trigonal AlIn5P4As2 [P3m1] / r2SCAN / enthalpy of formation -0.24 eV/atom
hexagonal dimagnesium germanide [P-62m] / r2SCAN / density ρ 3.397 g/cm^3 / average nearest-neighbor distance 2.744 Å / lattice parameter a 7.064 Å / c-axis length 4.115 Å / closest interatomic contact involving magnesium 2.669 Å [measured: Mg2Ge (antifluorite, Fm-3m): density 3.08 g/cm³]
ilmenite CdSnO3 [R-3] / MACE-MPA-0 (machine-learned potential) / cell volume per atom 13.5 Å³/atom
tetragonal IrLaAsO [P4/nmm] / vdW-DF-C09 (remark: doubtful: it includes the strain energy of another functional's geometry) / enthalpy of formation -1.92 eV/atom
tetragonal Pt2Rb3KH4 [P-4m2], -1.6% axial strain in the [100] direction / ωB97X / theoretical band gap 6.82 eV
monoclinic Al3Ga2InAs4Sb2 [Cm], -3% axial strain in the [100] direction / PBEsol / cell volume per atom 25.2 Å³/atom
trigonal BeSrPH [P3m1] / RPA@r²SCAN / enthalpy of formation -0.88 eV/atom
tetragonal Ga2ZnMgSr [I-4m2] / r2SCAN / lattice parameter a 4.399 Å / c-axis length 11.31 Å / density ρ 4.804 g/cm^3 / average nearest-neighbor distance 2.765 Å / smallest first-neighbour distance of strontium 3.359 Å / maximum first-shell Sr–neighbour separation r_max 3.583 Å
rhombohedral Hg4CdSe2Te3 [R3m] / MACE-MPA-0 (machine-learned potential) / C44 11.44 GPa / ν (Hill average) 0.338 / v_L (polycrystal) 2.807 km s⁻¹ / shear sound speed (polycrystalline) 1.389 km s⁻¹ / θ_D from the mean sound velocity 142.5 K
orthorhombic NbAg3Se2Te2 [Cmm2] / LDA (remark: doubtful: it includes the strain energy of another functional's geometry) / enthalpy of formation -0.23 eV/atom
V7Pt [Im-3m] / r2SCAN / density ρ 8.582 g/cm^3 / average nearest-neighbor distance 2.588 Å / lattice parameter a 5.977 Å / ⟨d_NN⟩ (Pt site, 8-fold coordination) 2.588 Å
tetragonal PbZnAg2S4 [I-4], (001) biaxial strain, ε = -1.5% / PBEsol / lowest Γ-point phonon frequency excluding acoustic modes (imaginary reported as negative) 33.81 cm-1
KBeSb [P-6m2] / r2SCAN / lattice parameter a 4.215 Å / c-axis length 5.432 Å / density ρ 3.375 g/cm^3 / average nearest-neighbor distance 2.838 Å
tetragonal ZnNaRbO2 [I4mm] / evGW0@r²SCAN / theoretical band gap 4.11 eV
SnSiGe2 [P-4m2], -2.25% biaxial strain in the (001) plane / HSE06 / theoretical band gap 0.63 eV
triclinic ZnCuAgSiTe2Se2 [P1] / HISS / CBM effective mass 0.16 m0
CsCl-type RhIn [Pm-3m], +0.8% biaxial strain in the (110) plane / HSE06 / density of states within about 0.2 eV of the Fermi energy 0.424 states/eV per atom / average Fermi velocity 5.180 10⁵ m/s / elastic strain energy 1.708 meV/atom / average in-plane stress (tensile positive) 1.823 GPa
cubic AuCaBaSb [F-43m] / r2SCAN / m_h* (harmonic average over directions) 0.237 m0
YTeCl [P4/nmm] / vdW-DF2 / lowest Γ-point phonon frequency excluding acoustic modes (imaginary reported as negative) 69.38 cm-1
monoclinic Zn2K3RbSe4 [Cm] / HSE06 / theoretical band gap 3.10 eV
PbGe4SeTe4 [I4/mmm] / PET-MAD-S 1.6 (machine-learned potential) / cell volume per atom 27.5 Å³/atom
monoclinic Sn2Ge2Se2STe [Pm] / LDA / CBM effective mass 0.43 m0
Mg3ZnHg2O6 [Pm] / r2SCAN (remark: doubtful) / m_h* (harmonic average over directions) 1.978 m0
AlGaP2O8 [C2] / r2SCAN (remark: without LO-TO splitting) / maximum zone-center phonon frequency (no LO-TO splitting) 1208 cm-1